formula & space group & system & theory & result \\
\hline
RhPd4 & I4/m & - & DFT (r2SCAN) & ρ 11.85 g/cc; energy relative to competing phases 41 meV atom⁻¹; energy of cohesion 4.33 eV atom⁻¹; total density of states (TDOS) at E$_{F}$ 0.90 per eV per atom \\
MgPd$_{8}$ & I4/mmm & (411) face & DFT (r2SCAN) & WF 4.84 eV \\
Ta$_{4}$CoAs & P4/mcc & - & r2SCAN+rVV10 & ΔE$_{f}$ -0.33 eV atom⁻¹ \\
Mg2ZrO4 & C2/m & - & r2SCANh & static dielectric constant 13.7 \\